DFT results

| crystal | symmetry | system | theory | remark | result |
|---|---|---|---|---|---|
| Pb5Se3Te2 | Immm | - | DFT-HSE06 | - | formation enthalpy -0.53 eV atom⁻¹ |
| LaPt2Zn4(001) slab | P4_2/mnm | 10.5 Å thin film | WC | doubtful: it includes the strain energy of another functional's geometry | surface energy σ 1.65 J m-2 |
| CsNiBr3 | P63/mmc | (11-20) surface, 7.4 Å film | DFT (LDA) | doubtful: it includes the strain energy of another functional's geometry | surface energy σ 0.21 J m-2 |
| ZrSn3Se6Te2 | P1 | - | HSE06+D3(BJ) | - | calculated electronic band gap 0.00 eV |